DFT results

formula & space group & method & K_0 [GPa] & lab value \\
\hline
GaBP2 & R3m, no. 160 & PBE+D3 & 107 & - \\
Mo3CrN4 & P2/m, no. 10 & PET-OMat-S (machine-learned potential) & 326 & - \\
B1 InN & - & GFN1-xTB (tight binding) & 124 & bulk modulus = 163 GPa (rock-salt, high-pressure phase, zero-pressure value, energy-dispersive XRD) \\
Cd2TiSiO6 & Fm-3m & MACE-MPA-0+D3(BJ) (machine-learned potential) & 205 & - \\